amorphous InGaZnO_x (In/Ga/Zn molar ratio 10/1/1), O atom (bonded to 4 In; 2.36 Å from the defect) at an O vacancy holding one H (charge -1; as H on metal; the missing O was bonded to 4 In; nearest metals In at 2.2 Å, In at 2.4 Å, In at 2.5 Å, In at 2.6 Å and In at 2.6 Å)
functional: LAK on r²SCAN geometries
remark: such values missed their lab check; a learned potential made the glass; it may ionize in a larger cell; metals trap two of the electrons, and in HSE06 such forms are almost never as stable as charge +1
¹⁷O NMR quadrupolar coupling parameter C_Q: 2.20 MHz

Al(CH₃)F₂ adsorbed on IrAl(110) exposing both Al and Ir atoms
functional: RPBE//rev-vdW-DF2
remark: the same calculation in rev-vdW-DF2 missed its lab check
adsorption energy E_ads (negative = bound): -1.30 eV
ΔE_form (ref. Al(s), CH₄(g), HF(g), H₂(g)): -3.18 eV

Al-substituted m-phase HfO₂ (P21/c) with an Al cation fraction of 18.8% and a compensating O-vacancy fraction of 4.69%, zero stress, one Hf₂₆Al₆O₆₁ special quasirandom structure (SQS)
functional: r²SCAN+rVV10
monoclinic cell angle: 99.5 °
unit-cell volume per cation site: 33.23 Å³

C on Se's site in free-standing monolayer WSe2 (2H) under 4% biaxial tension
functional: HSE06 hybrid DFT
remark: not checked against measurements
formation energy when neutral (from graphite and solid Se): 3.45 eV

lone Ir atom on a free-standing 1H-MoS₂ sheet, one layer thick, with Re substituting for one Mo, adsorbed state, 81-atom supercell of the sheet
functional: r²SCAN+rVV10
E_HOMO − E_vac (atom side): -5.65 eV
E_LUMO vs. vacuum level on the side with the atom: -4.31 eV

SiGe (F-43m) with Sn on 6.25% of the Ge sites (1.5×10²¹ cm⁻³), ordered alloy, periodic array of neutral dopants, at the undoped r2SCAN lattice, no spin-orbit coupling
functional: r2SCAN meta-GGA
remark: the same calculation in HSE06 missed its lab check
calculated doping-induced band gap change between the host-like band edges: -0.040 eV

diamond (C), As–N defect pair (As_C–N_C), charge 0, Cs symmetry, local vibrational mode: the only one found about its light atoms
functional: r2SCAN meta-GGA
remark: further local modes may be missing
harmonic wavenumber shift Δν for ¹⁵N-for-¹⁴N substitution at the defect's nitrogen atom: -24.2 1/cm

amorphous InGaZnO_x (In/Ga/Zn molar ratio 4/1/1), Zn atom (neighbours O at 1.95, 1.99, 2.01 and 2.03 Å; nearest metal In at 3.09 Å), pristine structure from quench run 2
functional: r2SCAN meta-GGA
remark: not checked against measurements; a learned potential made the glass
initial-state Zn 1s binding energy relative to the average for zinc in the defect-free film: 0.14 eV